Calculated properties

* gaseous RuCp(allyl)(CO), name: (allyl)(carbonyl)(cyclopentadienyl)ruthenium: binary-encounter-Bethe (BEB) theory on Hartree-Fock orbitals with an ωB97M-V threshold (remark: not checked against measurements; Hartree-Fock's electronic state may differ from DFT's) total EI cross section (50 eV) 23.8 Å², total EI cross section (70 eV) 25.5 Å², total EI cross section (100 eV) 25.1 Å², total EI cross section (200 eV) 20.3 Å², total EI cross section (500 eV) 12.1 Å², total EI cross section (1000 eV) 7.37 Å²
* gaseous TaOI, name: iodooxotantalum: binary-encounter-Bethe (BEB) theory on Hartree-Fock orbitals with an ωB97M-V threshold (remark: not checked against measurements; Hartree-Fock's electronic state may differ from DFT's; a ground state's spin is unsure) total EI cross section (50 eV) 10.9 Å², total EI cross section (70 eV) 11.0 Å², total EI cross section (100 eV) 10.4 Å², total EI cross section (200 eV) 8.01 Å², total EI cross section (500 eV) 4.62 Å², total EI cross section (1000 eV) 2.79 Å²